La-Au-Ag-Ga compound La4AuAg2Ga (R-3m), (10-10) face, 7.6 Å film; GGA-PBEsol; density of states within about 0.2 eV of the Fermi energy: 1.073 states/eV per atom
LaAgMo2O8 (lanthanum silver molybdenum oxide) (I-4), Zn at the Ag position, 1 in 4; r²SCAN (remark: doubtful: the moment doesn't fit the electron count, so bands are partly filled on this k-mesh); net spin magnetic moment per cell: 0.557 Bohr magnetons; maximum atom-resolved spin moment: 0.104 Bohr magnetons